Simulation summary

[HSE06 (relaxed in HSE06)] Cl dopant at the O site of amorphous In-Ga-O with cation ratio In:Ga = 1:1 (remark: a learned potential made the glass; not checked against measurements; some of its traps are shallow in r2SCAN, and may ionise in a larger cell): standard deviation over sites of the Fermi level at which charge states +1 and -1 have equal formation energy = 0.35 eV
[DD-PBE0] O vacancy with two H inside, in amorphous InGaZnO (cation ratio In:Ga:Zn = 5:1:3) (remark: a learned potential made the glass; not checked against measurements): standard deviation over sites of the Fermi level at which charge states +2 and 0 have equal formation energy = 0.26 eV, std. dev. of ε(+2/0) across sites, each charge state taken after any hop to lower energy = 0.18 eV
[r2SCAN] hydrogen interstitial in low-density a-InGaZnO4 with a density of 5.24 g cm⁻³ (remark: a learned potential made the glass; not checked against measurements; the RPA puts such levels lower in energy; some of its traps are shallow in r2SCAN, and may ionise in a larger cell): standard deviation over sites of the Fermi level at which charge states +1 and -1 have equal formation energy = 0.21 eV, std. dev. of ε(+1/-1) across sites, each charge state taken after any hop to lower energy = 0.20 eV
[HISS] a-InGaZnO (In:Ga:Zn = 2:3:1) with one O atom replaced by N (remark: a learned potential made the glass; not checked against measurements, and a related check on crystals missed): standard deviation over sites of the Fermi level at which charge states +1 and -1 have equal formation energy = 0.31 eV, σ[ε(+1/-1) − EV] over sites = 0.29 eV
[r2SCAN] a-InGaZnO (In:Ga:Zn = 10:1:1) with one O atom replaced by F (remark: a learned potential made the glass; not checked against measurements; some sites trap no further electrons; some of its traps are shallow in r2SCAN, and may ionise in a larger cell): standard deviation over sites of the Fermi level at which charge states +1 and -1 have equal formation energy = 0.39 eV
[HSE06] Cl dopant at the O site of amorphous In-Zn-O with cation ratio In:Zn = 5:1 (remark: a learned potential made the glass; not checked against measurements; some sites trap no further electrons; some of its traps are shallow in r2SCAN, and may ionise in a larger cell): standard deviation over sites of the Fermi level at which charge states +1 and -1 have equal formation energy = 0.23 eV
[HSE06] oxygen interstitial defect in amorphous In-Ga-Zn oxide of metal composition In:Ga:Zn = 1:2:1 (remark: a learned potential made the glass; not checked against measurements, and a related check on crystals missed): standard deviation over sites of the Fermi level at which charge states 0 and -2 have equal formation energy = 0.22 eV, σ[ε(0/-2) − EV] over sites = 0.27 eV
[HISS] F dopant at the O site of amorphous Ga-Zn-O with cation ratio Ga:Zn = 1:5 (remark: a learned potential made the glass; not checked against measurements; some of its traps are shallow in r2SCAN, and may ionise in a larger cell): standard deviation over sites of the Fermi level at which charge states +1 and -1 have equal formation energy = 0.28 eV